Calculated properties

r2SCAN with the coupling to phonons predicts that Ga₅Ag₅Sr₂ (space group Pmmm) has an electronic heat capacity coefficient calculated with r2SCAN, after any correction for spin-orbit interaction of 16.48 mJ/(mol K²).
Eliashberg theory (on r2SCAN's linear response, with PBEsol's spin-orbit correction) gives LiPt7 (space group Fm-3m) an electronic heat capacity coefficient calculated with r2SCAN, after any correction for spin-orbit interaction of 31.84 mJ/(mol K²), a T_c (anisotropic Eliashberg, r2SCAN, any SOC correction included) of 1.0 K, a λ_ep (r2SCAN, with any SOC correction) of 0.48, a r2SCAN-based isotropic Migdal–Eliashberg critical temperature corrected for spin-orbit interaction where applicable of 0.8 K, a London magnetic penetration depth of the defect-free crystal (r2SCAN plus any SOC correction) of 41 nm and a coherence length ξ of the defect-free superconductor from r2SCAN, with any correction for spin-orbit interaction of 501 nm.
r2SCAN gives SnIn₂ZnP₄ (space group I-42m) (remark: without LO-TO splitting) a highest phonon wavenumber at q = 0 (without LO–TO splitting) of 354 cm-1.
r2SCAN, for the best-conducting or the mean polarisation gives Y4SnTe3 (space group Cmmm) (wavelength: 300, thickness: 10) (remark: above a zero of ε1 at 1.38 eV that is too damped to count) a ħω_p of the lowest plasmon (most conductive polarisation or polarisation average) of 16.10 eV.
r2SCAN+rVV10 gives Mg3CdTe4 (space group P-4m2) an average volume per atom of 33.7 Å^3/atom.
r2SCAN predicts that Y₂B₃ (space group Cmcm) has an E_f of -0.52 eV atom⁻¹.
HSE06 predicts that BiP₅ (space group P2₁/m) has a calculated bandgap energy of 0.00 eV.
r2SCAN predicts that Ga₆Sr₅O₁₄ (space group P2₁/c) has a net magnetic moment μ of 0.00 Bohr magnetons per atom.
the bands' velocities (r2SCAN, with PBEsol's spin-orbit correction) gives Hf3N (space group P6322) a r2SCAN plasma energy including any spin-orbit correction of 2.01 eV.
r2SCAN, from the Fermi surface gives La4Cu3Bi8 (space group P-42m) an average unscreened plasma frequency of 4.40 eV.
r2SCAN+rVV10 predicts that Ba2LaBiO6 (space group C2/m) has an average volume per atom of 16.9 Å^3/atom.
r2SCAN predicts that the (011) facet of SrSeO₄ (strontium selenate) (space group P2₁/c) has a valence band maximum below the vacuum level of 7.59 eV.
G₀W₀@r2SCAN gives ZnCaO₂ (space group Pnma) an onset energy of fast electron-initiated impact ionization (G0W0) of 10.54 eV, a calculated G₀W₀ QP energy gap taken as input to the ionization rates of 4.30 eV, a hole energy at the onset of rapid impact ionization from G₀W₀ of 16.9 eV and a G0W0 quasiparticle lifetime of electrons 15 eV above the conduction band minimum of 1.42 fs.
r2SCAN predicts that ZrFeSbO₆ (space group P312) has a crystallographic density D_x of 5.82 g/cm3, a decomposition energy (negative if stable) of 54 meV/atom and a cohesion energy of 5.59 eV atom⁻¹.
r2SCAN gives the (150) surface of La3ZnO (space group Cmcm) a surface energy per unit area of 0.86 J/m².
r2SCAN gives Li₆NBr₃ (space group P2₁/c) a net magnetic moment μ of 0.00 Bohr magnetons per atom.
r2SCAN gives TiFe4Ni15 (space group P4/mmm) (remark: the magnetic order is undecided) a net magnetic moment μ of 1.08 Bohr magnetons per atom.
r2SCAN+rVV10 gives the (0001) facet of Sn₂CaP₂ (space group P6₃/mmc) a surface energy per unit area of 0.09 J/m².
r2SCAN predicts that the (021) facet of InZnAgTe₃ (space group C222) has a surface energy per unit area of 0.32 J/m².
r2SCAN+rVV10 gives the (001) facet of SnZnCu₂Te₂Se₂ (space group C2) a surface energy per unit area of 0.54 J/m².
r2SCAN+DMFT at 600 K with a fixed double counting gives MnCaSb₂ (space group P4/nmm) (remark: with mostly assumed scattering) a paramagnetic-state power factor at 600 K from dynamical mean-field theory of 0.0 μW/(cm K²) and a paramagnetic DMFT electronic thermal conductivity at 600 K of 31.7 W/m·K.
r2SCAN gives CdAg₂SiTe₂Se₂ (space group P1) (temperature: 300) a κ_L along c at 300 K (r2SCAN-BTE) of 0.57 W/m·K.
r2SCAN gives AlGa₂N₃ (space group Cmc2₁) (temperature: 300) a κ_L along c at 300 K (r2SCAN-BTE) of 127.37 W/m·K.
r2SCAN, harmonic gives Mn3Co2RuAs3 (space group Amm2) a maximum phonon energy ħω_max (r²SCAN) of 310 cm-1, a r2SCAN minimum phonon frequency ω_min over cell-doubling modes (< 0 if imaginary) of 16 cm-1, a r2SCAN first phonon gap ω_top/ω_bottom (no gap = 1) of 1 and a harmonic ρc_v(298 K) from r2SCAN of 2.826 MJ/(m³·K).
r2SCAN predicts that K2SnSb (space group Pbcm) has an average volume per atom of 36.0 Å^3/atom.
phonons alone in r2SCAN, at 300 K predicts that Ti3ZnN (space group Cmcm) has an electron MFP at 300 K from r²SCAN of 3.4 nm.
r2SCAN with independent particles and HSE06's gap, at long wavelengths gives AlInZnO₄ (space group Cmcm) an independent-particle birefringence Δn in the long-wavelength limit of 0.031 and a long-wavelength refractive index (IPA) of 1.84.
self-consistent phonons (a learned potential corrected by r2SCAN, on DFT's structure as the potential relaxed it when warm) gives Sc₂Ba₃O₆ (space group I4/mmm) (temperature: 300) a static ω_min in the supercell (SCPH, r2SCAN-corrected ML potential, T = 300 K) of 39 cm-1, a lowest cell-doubling ω_static (SCPH, 300 K, r2SCAN-corrected MLP) of 39 cm-1, a static ω(Γ) of the lowest optical branch at T = 300 K (SCPH, ML potential corrected to r2SCAN) of 67 cm-1, an anharmonicity measure σ at 300 K from SCPH with an r2SCAN-corrected potential of 0.207, a SCPH volume V at T = 300 K with an interatomic potential corrected to the r2SCAN level of 16.97 Å^3/atom and a SCPH phonon free energy at 300 K using a machine-learned potential corrected to r2SCAN of 11.0 meV/atom.
r2SCAN predicts that the (21-31) surface of ZrFe3Si2 (space group P6/mmm) has an electron work function of 4.22 eV.
r2SCAN gives AlZn₂AgSe₄ (space group I-42m) a crystallographic density D_x of 5.10 g/cm3, a decomposition energy (negative if stable) of 10 meV/atom and a cohesion energy of 3.22 eV atom⁻¹.
HSE06 gives AgZn2GaSe4 (space group I-42m) a lattice thermal conductivity κ_a at 300 K (Boltzmann transport, HSE06 hybrid functional) of 3.62 W/m·K, a lattice contribution to the thermal conductivity along b at 300 K (Boltzmann transport, HSE06 hybrid functional) of 3.62 W/m·K, a BTE-predicted c-direction phonon thermal conductivity κ_ph at 300 K in HSE06 of 3.54 W/m·K, a thermal-conductivity-weighted median phonon mean free path at 300 K from HSE06 BTE calculations of 90.0 nm, an average lattice thermal conductivity without isotope scattering at 300 K from the Boltzmann transport equation using HSE06 of 3.64 W/m·K and a Γ_4ph/Γ_total of heat-carrying modes (300 K, BTE, HSE06) of 19.0 %.
linear response in r2SCAN predicts that Cu₂Ni₅Mo (space group I4/mmm) (spin-orbit: if heavy) has a λ_ep (r2SCAN, with any SOC correction) of 0.32.